| Formula | System | Theory | Nb 4d character of the orbital vacated on vertical ionization [%] | Nb 5s character of the orbital vacated on vertical ionization [%] | N 2p character of the orbital vacated on vertical ionization [%] | √⟨r²⟩ of the orbital emptied upon vertical ionization [Å] |
|---|---|---|---|---|---|---|
| gaseous Nb(NtBu)(NEt2)2 | name: (tert-butylimido)bis(diethylamido)niobium | ωB97M-V//ωB97X-D3(BJ) | 67 | 24 | 4 | 1.6 |